Computed values

- Sn6Ge2Te5Se3 (space group Immm): DFT (r2SCAN) (remark: doubtful: the cell and its end members may not have kept one structure) energy of mixing ΔE_mix (reference states: Sn3GeTe4 and Sn3GeSe4, both in space group P4/mmm) 13.65 meV atom⁻¹
- Sn6Ge2Te3Se5 (space group I4/mmm): hybrid DFT (HSE06) (remark: doubtful: it includes the strain energy of another functional's geometry) energy of mixing ΔE_mix (reference states: Sn3GeTe4 and Sn3GeSe4, both in space group P4/mmm) 10.48 meV atom⁻¹